Calculated properties

At the r2SCAN on r2SCAN+rVV10 geometries level, a Cl atom (bonded to Ga, and to Ru of the surface; one of 3 alike) of intact adsorbed GaCl3 on clean Ru(0001) surface (coverage 0.99 per nm²) (remark: at best metastable, as a reacted form is lower) shows a Bader charge of Cl (ground state) of -0.54 e, a Bader charge of Cl (with the core hole, counting its charge) of -0.01 e and an adsorbate's gain of Bader electrons with the core hole (which overstates the charge transfer) of 0.61.
At the r2SCAN on r2SCAN+rVV10 geometries level, a Cl atom (bonded to Mo; Cl-Mo 2.26 Å) of intact adsorbed MoCl5 on Mo(110)-(2×1) with 0.5 ML of O in threefold hollow sites (coverage 0.89 per nm²) (remark: partly dissociated, with a bond stretched by over 18%; at best metastable, as a reacted form is lower; a charge-transfer final state, so the main line may lie higher) shows a Bader charge of Cl (with the core hole, counting its charge) of 0.03 e and an adsorbate's gain of Bader electrons with the core hole (which overstates the charge transfer) of 0.88.
According to r2SCAN on r2SCAN+rVV10 geometries, a Cl atom (bonded to Ti; one of 4 alike) of intact adsorbed TiCl4 on amorphous Al2O3 with a surface OH density of 7.2 nm⁻² (coverage 0.90 per nm²) (remark: one small patch, and a learned potential made the glass; the surface is metastable, as it has a lower form) has a Bader charge of Cl (ground state) of -0.61 e, a Bader charge of Cl (with the core hole, counting its charge) of 0.04 e, an adsorbate's gain of Bader electrons with the core hole (which overstates the charge transfer) of 0.14 and a range of the initial-state Cl 2p3/2 shifts over the like atoms (highest less lowest) of 0.14 eV.
According to r2SCAN on r2SCAN+rVV10 geometries, a Cl atom (in ClF, which has no bond to the surface; bonded to F) of reacted ClF3 (split into ClF (with no bond to the surface), CH3F (with CH3 from the slab, with no bond to the surface) and F (on Si)) on amorphous SiO2 with 4.1 Si-CH3 groups/nm² (coverage 0.69 per nm²) (remark: one small patch, and a learned potential made the glass; other products may be lower; less sure, as electrons probably drifted into a level that the hole pulls down; a charge-transfer final state, so the main line may lie higher) has a Bader charge of Cl (with the core hole, counting its charge) of 0.63 e and an adsorbate's gain of Bader electrons with the core hole (which overstates the charge transfer) of 0.57.
At the r2SCAN on r2SCAN+rVV10 geometries level, a Cl atom (bonded to Mo, and to Ir of the surface; Cl-Mo 2.57 Å, Cl-surface Ir 2.39 Å; one of 2 alike) of intact adsorbed MoCl5 on clean Ir(111) surface (coverage 0.98 per nm²) (remark: may be in another magnetic state) shows a Bader charge of Cl (ground state) of -0.42 e, a Bader charge of Cl (with the core hole, counting its charge) of 0.02 e and an adsorbate's gain of Bader electrons with the core hole (which overstates the charge transfer) of 0.72.